Calculated properties

We ran EAM (force field) on the (10-10) surface of PdAu [R-3m] (6.5 Å film) and found that its surface energy is 1.38 J/m².
When neutral H_i in ZrAl3-type Pd3Tl [I4/mmm] (32-atom cell) is calculated with PBEsol, the density of states within about 0.4 eV of the Fermi level is 0.383 states/eV per atom.
We ran LDA on the δ-titanium mononitride (001) surface (8.3 Å film) and found that its density of states within about 0.2 eV of the Fermi level is 0.515 states/eV per atom.
We ran HSE06@PBE on the Al5GaAs6 (10-10) surface [P31m] (12.1 Å film) and found that its theoretical band gap is 1.97 eV.
We ran HSEsol on an atomically thin sheet of SnBiSbTe4 [R3m] (2 layers) and found that its theoretical band gap is 0.65 eV.
We ran rev-vdW-DF2 on an atomically thin sheet of ordered ZrS0.5Se1.5 [Cm] (1 layer) and found that its energy of formation is -1.37 eV per atom.
We ran RPBE on neutral Br_i in KInBr2 [P-3m1] (36-atom cell) and found that its net spin moment of the cell is 0.983 μB and its largest spin moment on one atom is 0.091 μB.
We ran MACE-MPA-0 (machine-learned potential) on neutral V_O (next to 4 Ba and 2 Sr) in Ba5SrO6 [C2/m] (24-atom cell, from the pure elements) and found that its defect formation energy is 5.26 eV.
We ran PBE on the TaInS2 (11-20) surface [P-6m2] (5.0 Å film) (remark: doubtful) and found that its density of states within about 0.2 eV of the Fermi level is 0.542 states/eV per atom.
We ran MACE-MPA-0 (machine-learned potential) on the MgNi4S6 (0001) surface [R-3] (16.0 Å film) and found that its surface energy is 0.90 J/m².
When HfZrTiSe6 [P312] is calculated with LDA (remark: doubtful: it includes the strain energy of another functional's geometry), the energy of formation is -1.25 eV per atom.
We ran PBE on the ordered In0.5Ga0.5P0.5As0.5 (11-20) surface [P3m1] (4.1 Å film) and found that its surface energy is 0.40 J/m².
When ScTaO4 (scandium tantalate) [Cmc21] is calculated with r2SCAN, the lattice constant a is 3.733 Å, the lattice constant b is 15.64 Å, the lattice constant c is 5.219 Å, the density is 6.317 g/cm³, the mean distance to the nearest neighbour is 1.957 Å and the mean distance from Ta to its 6 nearest neighbours is 1.988 Å.
When MnFe3 [Cmmm] is calculated with PBEsol, the lowest optical phonon at the zone centre (negative if imaginary) is 106.5 cm⁻¹.
When Bi_Sn in SnSi2Ge3 [I-4m2] (1 in 5) is calculated with PBE, the substitution energy is 0.90 eV.
When the (11-20) surface plane of MgGeN2 (magnesium germanium nitride) [P3m1] (4.8 Å film) is calculated with SevenNet-0 (machine-learned potential), the surface energy is 1.19 J/m².
When ordered GeTe0.75S0.25 [R3m] is calculated with MACE-MPA-0 (machine-learned potential), the volume is 26.7 Å³ per atom.
When the (100) surface of Ni3Fe [Pmmn] (6.1 Å film) is calculated with PBE, the density of states within about 0.2 eV of the Fermi level is 1.202 states/eV per atom, the spin polarisation near the Fermi level is -71.07 % and the largest spin moment on one atom is 2.939 μB.
When an atomically thin sheet of SnZnS2 [R3m] (4 layers) is calculated with PBE0@PBE, the theoretical smallest direct gap is 1.877 eV.
When Cs2SnBr2I4 [I4/mmm] is calculated with PBE, the energy of formation is -1.34 eV per atom.
When SrBi3 [Pm-3m] is calculated with PBEsol (remark: doubtful), the density of states within about 0.2 eV of the Fermi level is 0.482 states/eV per atom and the mean Fermi velocity is 9.239 10⁵ m/s.
When the (10-10) surface of CuO [P63mc] (8.1 Å film) is calculated with MACE-MPA-0 (machine-learned potential), the surface energy is 0.49 J/m².
We ran HSE06@PBE on As substituting for P (site 4 of 5) in Ga4AlP5 [Cm] (1 in 15) and found that its theoretical widest gap near the Fermi level is 2.205 eV and its theoretical gap between filled and empty levels is 2.205 eV.
We ran PBE on neutral V_S (next to 1 Ti and 2 Zr) in ordered Zr0.5Ti0.5S2 [P21/m] (24-atom cell, from the pure elements) (remark: doubtful: it includes the strain energy of another functional's geometry) and found that its defect formation energy is 1.87 eV.
When B_C (site 1 of 2) in TaC (tantalum monocarbide) [P63mc] (1 in 16) is calculated with PBEsol (remark: doubtful: it includes the strain energy of another functional's geometry), the substitution energy is 1.14 eV.
We ran PBE on neutral V_Mg (site 1 of 7) in Mg14SiBi [Amm2] (32-atom cell) and found that its density of states within about 0.4 eV of the Fermi level is 0.459 states/eV per atom.
We ran LDA on neutral V_As (site 6 of 6) in ordered Ga0.875Al0.125As [Pm] (32-atom cell, from the pure elements) (remark: doubtful: it includes the strain energy of another functional's geometry) and found that its defect formation energy is 3.46 eV.
We ran PBE+D3(BJ) on Ta2Se5 [C2/m] and found that its density of states within about 0.4 eV of the Fermi level is 0.428 states/eV per atom.
In experiments on bulk SrS (NaCl structure, Fm-3m), the smallest direct gap is 4.83 eV (2 K, at X). When the rocksalt strontium sulphide (110) surface (12.7 Å film) is calculated with PBEsol, the theoretical smallest direct gap is 2.143 eV.
We ran PBEsol on P_Se in a sheet of WSe2 (tungsten diselenide) (1 in 24) (remark: doubtful) and found that its substitution energy is 1.39 eV.
When neutral F_i in ordered MoS0.5Se1.5 [P3m1] (24-atom cell, from the pure elements) is calculated with LDA (remark: doubtful: it includes the strain energy of another functional's geometry), the defect formation energy is -0.80 eV.
When an atomically thin sheet of ordered HfS1.5Se0.5 [Cm] (1 layer) is calculated with HSE06, the theoretical smallest direct gap is 1.665 eV.